DFT results

When orthorhombic BaPd2Si in Cmcm is calculated with r²SCAN, the mean imaginary dielectric constant ε₂ due to interband transitions at wavelengths of 800 to 2500 nm is 19.
We ran r²SCAN on tetragonal Pd2PtZn3 in P4/mmm and found that its mean imaginary dielectric constant ε₂ due to interband transitions at wavelengths of 800 to 2500 nm is 13.
We ran r²SCAN on hexagonal BaVS3 and found that its mean imaginary dielectric constant ε₂ due to interband transitions at wavelengths of 800 to 2500 nm is 8.7.
When Pt4Au5 in I4/mmm is calculated with r²SCAN, the mean imaginary dielectric constant ε₂ due to interband transitions at wavelengths of 800 to 2500 nm is 37.
We ran r²SCAN on La2Ir3AgSb4 in P-4m2 and found that its mean imaginary dielectric constant ε₂ due to interband transitions at wavelengths of 800 to 2500 nm is 24.
When MgHf2Rh2 in P4/mbm is calculated with r²SCAN, the mean imaginary dielectric constant ε₂ due to interband transitions at wavelengths of 800 to 2500 nm is 32.
When hexagonal Tb3CuAl3Ge2 in P-62m is calculated with r²SCAN, the mean imaginary dielectric constant ε₂ due to interband transitions at wavelengths of 800 to 2500 nm is 21.
We ran r²SCAN on Y2RhB10 in Pbam and found that its mean imaginary dielectric constant ε₂ due to interband transitions at wavelengths of 800 to 2500 nm is 12.
We ran r²SCAN on trigonal ZnNb6Te8 in P-3 and found that its mean imaginary dielectric constant ε₂ due to interband transitions at wavelengths of 800 to 2500 nm is 10.
We ran r²SCAN on tetragonal Hf4Fe3Cu in P4/mmm and found that its mean imaginary dielectric constant ε₂ due to interband transitions at wavelengths of 800 to 2500 nm is 33.
When La2Ir3Al9 in Cmcm is calculated with r²SCAN, the mean imaginary dielectric constant ε₂ due to interband transitions at wavelengths of 800 to 2500 nm is 15.
We ran r²SCAN on tetragonal LaRu4P3 in P4/mmm and found that its mean imaginary dielectric constant ε₂ due to interband transitions at wavelengths of 800 to 2500 nm is 33.
When monoclinic La4SnPS2 in P2/m is calculated with r2SCAN+rVV10, the mean imaginary dielectric constant ε₂ due to interband transitions at wavelengths of 800 to 2500 nm is 8.3.
When BaGa3Sn in I4mm is calculated with r²SCAN, the mean imaginary dielectric constant ε₂ due to interband transitions at wavelengths of 800 to 2500 nm is 32.
We ran r²SCAN on orthorhombic Ca2Cu3As4 in Ibam and found that its mean imaginary dielectric constant ε₂ due to interband transitions at wavelengths of 800 to 2500 nm is 12.
We ran r²SCAN on Au7Zn2Ga2 in C2/m and found that its mean imaginary dielectric constant ε₂ due to interband transitions at wavelengths of 800 to 2500 nm is 54.
When hexagonal ordered SnTa0.5Nb0.5Se2 in P-6m2 is calculated with r²SCAN, the mean imaginary dielectric constant ε₂ due to interband transitions at wavelengths of 800 to 2500 nm is 13.
When tetragonal YMgPt6 in P4/mmm is calculated with r²SCAN, the mean imaginary dielectric constant ε₂ due to interband transitions at wavelengths of 800 to 2500 nm is 38.
We ran r²SCAN on Ta5Ga2Ge in I4/mcm and found that its mean imaginary dielectric constant ε₂ due to interband transitions at wavelengths of 800 to 2500 nm is 32.
When hexagonal BaGaGe in P-6m2 is calculated with r²SCAN, the mean imaginary dielectric constant ε₂ due to interband transitions at wavelengths of 800 to 2500 nm is 9.3.
We ran r²SCAN on orthorhombic Rh5In3 in Cmmm and found that its mean imaginary dielectric constant ε₂ due to interband transitions at wavelengths of 800 to 2500 nm is 51.
We ran r2SCAN+rVV10 on PdSn4Se3 in Pm and found that its mean imaginary dielectric constant ε₂ due to interband transitions at wavelengths of 800 to 2500 nm is 14.
We ran r²SCAN on hexagonal Y3Ru3Ge2Si in P-62m and found that its mean imaginary dielectric constant ε₂ due to interband transitions at wavelengths of 800 to 2500 nm is 24.
We ran r²SCAN on CaMg3Ge2 in C2/m and found that its mean imaginary dielectric constant ε₂ due to interband transitions at wavelengths of 800 to 2500 nm is 18.